DFT results

We ran HSE06 hybrid DFT on Ta4Nb3W3 [Amm2] (remark: doubtful) and found that its alloy formation enthalpy from the I4/mmm parent compounds Ta<sub>2</sub>W<sub>3</sub> and Ta<sub>2</sub>Nb<sub>3</sub> is 16.30 meV per atom.